Computed values

With r2SCAN+rVV10, we obtain for a-Si27.3Sr11.7O50N11 (remark: a learned potential made the glass) a minimum thermal conductivity at room temperature (Cahill-Pohl model) of 1.0 W/(m K), a high-temperature k_min from the Cahill model of 1.1 W/(m K), a longitudinal speed of sound of 5.59 km s⁻¹ and a shear sound velocity of 3.19 km s⁻¹.
Calculations on a-Hf21.7Mg8.3Ti4.3Si1.8O63.9 with r2SCAN+rVV10 (remark: a learned potential made the glass) yield a minimum thermal conductivity at room temperature (Cahill-Pohl model) of 0.99 W/(m K), a high-temperature k_min from the Cahill model of 1.1 W/(m K), a longitudinal speed of sound of 5.11 km s⁻¹ and a shear sound velocity of 2.66 km s⁻¹.
With r2SCAN+rVV10, we obtain for a-Zn36.4Hf9.1O54.5 (remark: a learned potential made the glass) a minimum thermal conductivity at room temperature (Cahill-Pohl model) of 0.90 W/(m K), a high-temperature k_min from the Cahill model of 1.0 W/(m K), a longitudinal speed of sound of 4.86 km s⁻¹ and a shear sound velocity of 2.36 km s⁻¹.
With r2SCAN+rVV10, we obtain for a-SiC:H (22 at.% Si, 67 at.% C and 11 at.% H, 2.117 g/cm3) (remark: a learned potential made the glass) a minimum thermal conductivity at room temperature (Cahill-Pohl model) of 1.5 W/(m K), a high-temperature k_min from the Cahill model of 2.2 W/(m K), a longitudinal speed of sound of 9.22 km s⁻¹ and a shear sound velocity of 5.38 km s⁻¹.